Crystal; Symmetry; System; lab value; Theory; Result
orthorhombic AgCu2Al4 intermetallic; Cmmm, No. 65; -; -; r²SCAN+SOC; density of states within about 0.2 eV of the Fermi level 0.263 states/eV per atom
Zr3Ru; Immm; -; -; DFT-LDA; "density of states within about 0.2 eV of the Fermi level 1.030 states/eV per atom; mean Fermi velocity 3.231 10⁵ m/s"
rhombohedral ordered ScGa0.5Al1.5; R-3m, No. 166; -; -; DFT-LDA; density of states within about 0.2 eV of the Fermi level 0.589 states/eV per atom
monoclinic CoPt3 intermetallic; C2/m, No. 12; +3.6% biaxial strain in the (001) plane, other dimensions held; unstrained CoPt3 (Cu3Au type, Pm-3m): ordered moment 1.64 μB (for Co, atomically ordered); GGA-PBEsol; "density of states within about 0.2 eV of the Fermi level 1.241 states/eV per atom; mean Fermi velocity 3.145 10⁵ m/s; spin polarisation near the Fermi level -35.98 %; largest spin moment on one atom 2.112 μB; energy relative to the unstrained cell 61.26 meV/atom; mean in-plane stress, positive in tension 17.37 GPa"